First-principles data

r²SCAN predicts that the N$_{O}$-S$_{O}$ complex in monoclinic hafnia (charge state -1, at two O sites coordinated by 3 Hf at 2.04–2.14 Å and 4 Hf at 2.14–2.25 Å, respectively) (remark: such values missed their lab check) has an initial-state O 1s binding-energy shift from the perfect crystal (one atom 2.3 Å from the defect's centre) of -0.23 eV, an initial-state O 1s binding-energy shift from the perfect crystal (one atom 3.1 Å from the defect's centre) of -0.48 eV, an initial-state O 1s binding-energy shift from the perfect crystal (one atom 3.7 Å from the defect's centre, the 3rd highest in value of 3 sorts there) of -0.32 eV, an initial-state O 1s binding-energy shift from the perfect crystal (one atom 3.7 Å from the defect's centre, the 2nd highest in value of 3 sorts there) of -0.24 eV, an initial-state O 1s binding-energy shift from the perfect crystal (one atom 3.7 Å from the defect's centre, the highest in value of 3 sorts there) of -0.18 eV and an initial-state O 1s binding-energy shift from the perfect crystal (one atom 3.9 Å from the defect's centre, the lower in value of 2 sorts there) of -0.34 eV.

r²SCAN gives the Y$_{Hf}$ defect in HfZrO$_{4}$ (HZO) [Pc] (polar orthorhombic, layer-by-layer Hf/Zr ordering on (001), defect charge -1) (remark: such values missed their lab check) an initial-state O 1s binding-energy shift from the perfect crystal (one atom 2.2 Å from the defect's centre, the lower in value of 2 sorts there) of -0.45 eV, an initial-state O 1s binding-energy shift from the perfect crystal (one atom 2.2 Å from the defect's centre, the higher in value of 2 sorts there) of -0.37 eV, an initial-state O 1s binding-energy shift from the perfect crystal (mean over 2 atoms 2.3 Å from the defect's centre, the 3rd highest in value of 3 sorts there) of -0.39 eV, an initial-state O 1s binding-energy shift from the perfect crystal (mean over 2 atoms 2.3 Å from the defect's centre, the 2nd highest in value of 3 sorts there) of -0.34 eV, an initial-state O 1s binding-energy shift from the perfect crystal (one atom 2.3 Å from the defect's centre, the highest in value of 3 sorts there) of -0.26 eV and an initial-state O 1s binding-energy shift from the perfect crystal (one atom 3.2 Å from the defect's centre) of -0.09 eV.

r²SCAN predicts that the F$_{O}$-S$_{O}$ complex in alpha-quartz silica [P3$_{2}$21] (charge state -1) (remark: such values missed their lab check) has an initial-state O 1s binding-energy shift from the perfect crystal (one atom 1.8 Å from the defect's centre) of -1.48 eV, an initial-state O 1s binding-energy shift from the perfect crystal (one atom 2.0 Å from the defect's centre) of -1.25 eV, an initial-state O 1s binding-energy shift from the perfect crystal (one atom 3.0 Å from the defect's centre) of -0.91 eV, an initial-state O 1s binding-energy shift from the perfect crystal (one atom 3.1 Å from the defect's centre) of -0.96 eV, an initial-state O 1s binding-energy shift from the perfect crystal (one atom 3.2 Å from the defect's centre) of -0.94 eV and an initial-state O 1s binding-energy shift from the perfect crystal (one atom 3.7 Å from the defect's centre) of -0.90 eV.

r²SCAN predicts that the Mo$_{Zr}$ defect in monoclinic zirconium dioxide [P2$_{1}$/c] (charge state +2) (remark: such values missed their lab check) has an initial-state O 1s binding-energy shift from the perfect crystal (one atom 1.8 Å from the defect's centre) of 1.87 eV, an initial-state O 1s binding-energy shift from the perfect crystal (one atom 1.9 Å from the defect's centre) of 1.42 eV, an initial-state O 1s binding-energy shift from the perfect crystal (one atom 2.0 Å from the defect's centre, the 3rd highest in value of 3 sorts there) of 0.91 eV, an initial-state O 1s binding-energy shift from the perfect crystal (one atom 2.0 Å from the defect's centre, the 2nd highest in value of 3 sorts there) of 1.08 eV, an initial-state O 1s binding-energy shift from the perfect crystal (one atom 2.0 Å from the defect's centre, the highest in value of 3 sorts there) of 1.19 eV and an initial-state O 1s binding-energy shift from the perfect crystal (one atom 2.2 Å from the defect's centre) of 0.66 eV.

r²SCAN predicts that As on O's site in alpha-Al2O3 [R-3c] (charge +1) (remark: such values missed their lab check) has an initial-state O 1s binding-energy shift from the perfect crystal (one atom 3.0 Å from the defect's centre, the 2nd highest in value of 3 sorts there) of 0.51 eV, an initial-state O 1s binding-energy shift from the perfect crystal (one atom 3.0 Å from the defect's centre, the highest in value of 3 sorts there) of 0.66 eV, an initial-state O 1s binding-energy shift from the perfect crystal (one atom 3.3 Å from the defect's centre) of 0.93 eV and an initial-state O 1s binding-energy shift from the perfect crystal (one atom 4.4 Å from the defect's centre) of 0.89 eV.

r²SCAN predicts that the V$_{O}$-H$_{i}$ complex in InGaZnO$_{4}$ (IGZO) [P2/m] (net charge +1, row-wise ordering of Ga and Zn, O lattice site surrounded by 2 Ga (d = 1.88–2.15 Å) and 2 Zn (d = 1.97 Å)) (remark: such values missed their lab check) has an initial-state O 1s binding-energy shift from the perfect crystal (one atom 4.4 Å from the defect's centre) of 0.61 eV.

r²SCAN predicts that the Al$_{Ga}$-O$_{i}$ complex in β-gallium(III) oxide [C2/m] (charge 0, Ga position with CN 6 and d(Ga–O) = 1.94–2.07 Å, plus O position with CN 3 and d(O–Ga) = 1.84–1.94 Å) (remark: such values missed their lab check) has an initial-state O 1s binding-energy shift from the perfect crystal (one atom 2.9 Å from the defect's centre) of -0.15 eV, an initial-state O 1s binding-energy shift from the perfect crystal (one atom 3.1 Å from the defect's centre) of 0.16 eV, an initial-state O 1s binding-energy shift from the perfect crystal (one atom 3.3 Å from the defect's centre) of -0.01 eV, an initial-state O 1s binding-energy shift from the perfect crystal (one atom 3.7 Å from the defect's centre, the 3rd highest in value of 3 sorts there) of -0.27 eV, an initial-state O 1s binding-energy shift from the perfect crystal (one atom 3.7 Å from the defect's centre, the 2nd highest in value of 3 sorts there) of -0.13 eV and an initial-state O 1s binding-energy shift from the perfect crystal (one atom 3.7 Å from the defect's centre, the highest in value of 3 sorts there) of 0.18 eV.

r²SCAN predicts that the W$_{In}$-V$_{In}$ complex in bixbyite indium(III) oxide [Ia-3] (Q = 0 e, one In site with CN = 6, d(In–O) = 2.18 Å, the other with CN = 6, d(In–O) = 2.13–2.23 Å) (remark: such values missed their lab check) has an initial-state O 1s binding-energy shift from the perfect crystal (one atom 1.4 Å from the defect's centre) of 1.05 eV, an initial-state O 1s binding-energy shift from the perfect crystal (one atom 1.5 Å from the defect's centre) of 0.59 eV, an initial-state O 1s binding-energy shift from the perfect crystal (one atom 2.7 Å from the defect's centre) of 0.48 eV, an initial-state O 1s binding-energy shift from the perfect crystal (one atom 2.8 Å from the defect's centre, the lower in value of 2 sorts there) of -0.80 eV, an initial-state O 1s binding-energy shift from the perfect crystal (one atom 2.8 Å from the defect's centre, the higher in value of 2 sorts there) of 0.93 eV and an initial-state O 1s binding-energy shift from the perfect crystal (one atom 3.0 Å from the defect's centre) of 0.69 eV.

r²SCAN predicts that the Sc$_{Zn}$ defect in ZnO (zinc oxide) (charge state +1) (remark: such values missed their lab check) has an initial-state O 1s binding-energy shift from the perfect crystal (mean over 4 atoms 2.0 Å from the defect's centre) of 0.65 eV and an initial-state O 1s binding-energy shift from the perfect crystal (one atom 3.1 Å from the defect's centre) of 0.53 eV.